Simulation summary

r²SCAN + T-matrix and Boltzmann transport run on 4H-SiC, point defect Nᵢ, 4H host, orientation-averaged, defect in the -1 charge state, scattering by free electrons and holes omitted (remark: this method missed its lab check on dopants that give free carriers; the defect's scattering is probably a little low) finished: defect concentration nd that lowers κL by 10% at 300 K = 3.7e+18 per cm³, defect concentration nd that lowers κL by 50% at 300 K = 6.9e+19 per cm³
r²SCAN + T-matrix and Boltzmann transport run on beta-Si₃N₄ (P6₃/m), point defect P_Si, q = -3, P relaxed off-site to a vacancy–interstitial-like geometry, no electron–phonon scattering, isotropic average (remark: this method missed its lab check on dopants that give free carriers; the defect's scattering is probably a little low; may not be converged in the phonon mesh; this method makes the pure crystal's conductivity far too high; a defect's relative effect may be much too large) finished: defect concentration nd that lowers κL by 10% at 300 K = 3.8e+18 per cm³, defect concentration nd that lowers κL by 50% at 300 K = 5.7e+19 per cm³
r²SCAN + T-matrix and Boltzmann transport run on zinc-blende GeSi, point defect Fᵢ, modeled as ordered, charge state q = +1, no phonon scattering by electrons or holes (remark: this method missed its lab check on dopants that give free carriers; the real, disordered material conducts heat much less well; rough, as an atom is too loosely held to be harmonic; its structure depends on the supercell's size) finished: defect concentration nd that lowers κL by 10% at 300 K = 5.6e+18 per cm³, defect concentration nd that lowers κL by 50% at 300 K = 8.9e+19 per cm³
r²SCAN + T-matrix and Boltzmann transport run on bixbyite In₂O₃ (Ia3̄), point defect Ni_In, S₆-symmetric In site, charge -1, 2 unpaired electrons, free-carrier scattering excluded (remark: this method missed its lab check on dopants that give free carriers; the defect's scattering is probably a little low; leaves out scattering by the defect's spin or reorientation) finished: defect concentration nd that lowers κL by 10% at 300 K = 3.1e+20 per cm³
r²SCAN + T-matrix and Boltzmann transport run on InN, point defect La_In, neutral defect, directionally averaged (remark: this method missed its lab check) finished: defect concentration nd that lowers κL by 10% at 300 K = 9.1e+18 per cm³, defect concentration nd that lowers κL by 50% at 300 K = 1.5e+20 per cm³
PBEsol (partly with r²SCAN force constants) + T-matrix and Boltzmann transport run on wurtzite ZnO (P63mc), Pt on Zn's site, neutral, 2 unpaired electrons, Pt relaxed off the site, averaged over directions (remark: the same calculation in r2SCAN missed its lab check; leaves out scattering by the defect's spin or reorientation; sensitive to a small gap between the defect's levels) finished: defect concentration nd that lowers κL by 10% at 300 K = 5.7e+18 per cm³, defect concentration nd that lowers κL by 50% at 300 K = 8.2e+19 per cm³
r²SCAN + T-matrix and Boltzmann transport run on ZnSe, point defect Ga_Zn, defect charge +1, carrier-phonon scattering not included (remark: this method missed its lab check on dopants that give free carriers; the defect's scattering is probably a little low) finished: defect concentration nd that lowers κL by 10% at 300 K = 1.8e+20 per cm³
HSE06 (partly with r²SCAN force constants) + T-matrix and Boltzmann transport run on cubic BAs, point defect Cl_As, defect charge +2, carrier-phonon scattering not included (remark: the same calculation in r2SCAN missed its lab check on dopants that give free carriers; from a small supercell, whose images affect the defect strongly; rough, as an atom is too loosely held to be harmonic) finished: defect concentration nd that lowers κL by 10% at 300 K = 4e+17 per cm³, defect concentration nd that lowers κL by 50% at 300 K = 3.9e+18 per cm³